With RPBE ΔSCF on r²SCAN+rVV10 geometries, we obtain for a surface Ni atom (bonded to H and 5 Si, and to Si of the adsorbate; 0.2 Å above the adsorbate-free surface's top heavy atom) beside reacted SiH3Cl (split into SiH3 (on Ni and Si) and Cl (on Si)) on bare NiSi (010) substrate (Pnma axes, b < a, c) (adsorbed at a surface density of 0.89 × 10¹⁴ per cm²) (remark: its lab check passed, but had no case like this; the thin slab distorts; the surface is metastable, as it has a lower form; other products may be lower) a core-level Ni 2p3/2 binding-energy shift (relative to the substrate's own line) of -0.53 eV.